Simulation summary

HSE06 gives GaAl2Te3 (gallium aluminum telluride) in C2/m, #12 a calculated E_g (monolayer) of 2.40 eV. r2SCAN+rVV10 gives K(NH3)2NH2(1 1 0) in C2221, #20 (H-terminated, with H and NH3 beneath, from the bulk band edges) an electron affinity (EA) of 1.09 eV. r2SCAN predicts that a (10-10)-oriented surface of Ba-Au compound Ba3Au2 in R-3, #148 (Ba2Au-terminated, with Au beneath) has a specific surface energy of 0.44 J m-2. r2SCAN with HSE06 band edges predicts that Ni_Ge in K2NiF4-type Ca2GeO4 (in the growth that favours it most) (remark: further charges may be stable) has an energy of formation for net charge 0 with the electron chemical potential at the VBM of 0.18 eV, an energy of formation for net charge -1 with the electron chemical potential at the VBM of 2.08 eV and an energy of formation for net charge -2 with the electron chemical potential at the VBM of 4.71 eV. r2SCAN gives perovskite SrHfS3(0 0 1) (terminated by 2 S, with S beneath, from the bulk band edges) an electron affinity (EA) of 4.34 eV. r2SCAN with HSE06 band edges predicts that N_O in ordered Hf0.25Zr0.75O2 in P1, #1 (site 1a at 0.34 0.36 0.4) (remark: further charges may be stable) has a (+3/+2) triple donor level above the valence band of 1.48 eV, a (+3/+2) triple donor level below the conduction band of 4.06 eV, a (+2/+1) double donor level above the valence band of 1.64 eV, a (+2/+1) double donor level below the conduction band of 3.90 eV, a (+1/0) donor level above the valence band of 1.67 eV and a (+1/0) donor level below the conduction band of 3.87 eV. r2SCAN+U gives a (1 0 0)-oriented surface of Sr2V3O8 (strontium vanadium oxide) in C2/m, #12 (Sr-terminated, with 4 O beneath, from the bulk band edges) (remark: The ionisation energy lies outside the usual range, so it may be wrong) an ionisation energy of 1.68 eV. r2SCAN predicts that neutral v_S in ZnSc4N2S in P-6m2, #187 (S-rich) has a formation energy before geometry optimization of 4.36 eV and a Δμ_tot of 0.0 μ_B. r2SCAN+rVV10 with HSE06 band edges predicts that Al vacancy in In7AlAs8 in F-43m (in the growth that favours it most) (remark: further charges may be stable) has a defect formation energy with E_F halfway between the VBM and CBM of 2.51 eV. HSE06 predicts that the (O_S + Cl_S) complex in 2H-WS2 in P63/mmc, #194 (remark: shallow levels aren't counted) has a highest stable charge state q_max of 1 e and a lowest stable net charge of 0 e. HSE06 gives Mg on Cu's site in Cu3N in Pm-3m a (+1/0) donor level above the valence band of 0.85 eV and a (+1/0) donor level below the conduction band of 0.02 eV. r2SCAN with HSE06 band edges predicts that H_i in BaGa(BO3)F2 in P63/m, #176 has a (+1/−1) transition level above the valence band of 4.78 eV and a (+1/−1) transition level below the conduction band of 2.43 eV. r2SCAN gives full-Heusler Pd2HfIn(1 1 0) (Pd2HfIn-terminated, with Pd2HfIn beneath) a work function Φ of 4.24 eV. r2SCAN predicts that a (1 0 0)-oriented surface of Zr3GaO (zirconium gallium oxide) in Cmcm, #63 (Zr3GaO-terminated, with Zr3GaO beneath) has an out-of-plane displacement of outer oxygen atoms (positive away from the slab centre) of -0.28 angstrom, an out-of-plane displacement of outer zirconium atoms (positive away from the slab centre) of -0.15 angstrom and an out-of-plane displacement of outer gallium atoms (positive away from the slab centre) of 0.14 angstrom. r2SCAN predicts that a (1 1 1)-oriented surface of Ca2ScTaN4 (calcium scandium tantalum nitride) in P2/m, #10 (terminated by 2 N, with Ca2ScTa beneath, from the bulk band edges) has an electron affinity (EA) of 3.01 eV. r2SCAN+rVV10 with HSE06 band edges predicts that In on Cd's site in HgCd3Te4 in P-4m2 (site 2f at 0.5 0.5 0.25, in the growth that favours it most) has an energy of formation for net charge +1 with the electron chemical potential at the VBM of -0.58 eV and an energy of formation for net charge 0 with the electron chemical potential at the VBM of 0.52 eV. r2SCAN+rVV10 predicts that a (10-11)-oriented surface of TlBiTe2 (thallium bismuth telluride) in R-3m, #166 (terminated by a half layer of Tl, with Te beneath) has an out-of-plane displacement of outer thallium atoms (positive away from the slab centre) of -0.21 angstrom. r2SCAN predicts that neutral v_Cu in bytízite (Cu3SbSe3) (site 4c at 0.21 0.25 0.05, Cu-rich) has a formation energy before geometry optimization of -0.14 eV. DD-RSH-CAM gives Zr_Dy in DyMoO4Cl in C2/m, #12 (remark: further charges may be stable; 4f levels left out) a (+1/0) donor level above the valence band of 3.54 eV and a (+1/0) donor level below the conduction band of 1.69 eV. r2SCAN gives hollandite-type KV4O8(1 0 0) (terminated by a half layer of K, with O beneath) an isotropic part of the surface stress tensor (positive for tension) of 1.2 N/m. r2SCAN predicts that a (1 0 0)-oriented surface of Sr-Ir-Pt-Sn compound SrIrPtSn2 in P4/nmm, #129 (SrIrPtSn2-terminated, with SrIrPtSn2 beneath) has an isotropic part of the surface stress tensor (positive for tension) of 1.4 N/m. r2SCAN predicts that F on S's site next to W on Mo's site in 2H-MoS2 in P63/mmc has a (+1/0) donor level above the valence band of 0.41 eV and a (0/−1) acceptor level above the valence band of 1.06 eV. r2SCAN with HSE06 band edges gives Ge vacancy in BaCu2GeS4 in P3121 (in the growth that favours it most) (remark: further charges may be stable) an energy of formation for net charge -4 with the electron chemical potential at the VBM of 9.55 eV. r2SCAN+rVV10 gives the (010) surface of LiHSO4 in P21/c (ending in Li (out of LiO) over O (out of LiO) and O) an energy of occupied surface states above the valence band maximum of 0.16 eV and an isotropic part of the surface stress tensor (positive for tension) of 0.1 N/m. r2SCAN gives the (Ta_Zr + Al_Zr) complex in m-ZrO2 an E_bind for (Al_Zr–Ta_Zr)^{+1} from Al_Zr^{0} + Ta_Zr^{+1} (positive means attraction) of 0.18 eV, an E_bind for (Al_Zr–Ta_Zr)^{0} from Al_Zr^{-1} + Ta_Zr^{+1} (positive means attraction) of 0.37 eV and an E_bind for (Al_Zr–Ta_Zr)^{-1} from Al_Zr^{-1} + Ta_Zr^{0} (positive means attraction) of 0.17 eV. r2SCAN with HSE06 band edges predicts that P_As in Hf2RhIrAs2 (hafnium rhodium iridium arsenide) in Pm, #6 (site 1b at 0.62 0.5 0.38, in the growth that favours it most) has an energy of formation for net charge 0 with the electron chemical potential at the VBM of 0.65 eV. r2SCAN+rVV10 with HSE06 band edges predicts that v_Ba in Ba2OSe in Pmn21, #31 (site 2a at 0 0.07 0) has a number of singly occupied orbitals in the +2 charge state of 0.00, a number of singly occupied orbitals in the 0 charge state of 0.00, a number of singly occupied orbitals in the -1 charge state of 1 and a number of singly occupied orbitals in the -2 charge state of 0.00. HSE06 predicts that Y2OS2(0 0 1) in P21/c, #14 (S-terminated, with S and O beneath, from the bulk band edges) has an electron affinity (EA) of 3.20 eV. r2SCAN predicts that the (110) surface of Sr8Rh5 in Pm-3m (ending in Sr4Rh2 over Sr4Rh3) has a work function Φ of 2.79 eV. r2SCAN with HSE06 band edges predicts that F on O's site in TaVO5 in P21/c (site 4e at 0.01 0.52 0.26) (remark: further charges may be stable) has a (+1/0) donor level above the valence band of 3.16 eV and a (+1/0) donor level below the conduction band of 0.45 eV. r2SCAN+rVV10 with HSE06 band edges predicts that Ti on Nb's site in KCu2NbSe4 in Ama2 has a (0/−1) acceptor level above the valence band of 0.16 eV and a (0/−1) acceptor level below the conduction band of 2.05 eV. r2SCAN+rVV10 with HSE06 band edges predicts that Br_Se in BaSe3 (barium selenide) in P-421m, #113 (site 4e at 0.19 0.69 0.48, in the growth that favours it most) has an energy of formation for net charge +1 with the electron chemical potential at the VBM of 0.23 eV, an energy of formation for net charge 0 with the electron chemical potential at the VBM of 1.02 eV and an energy of formation for net charge -1 with the electron chemical potential at the VBM of 2.20 eV.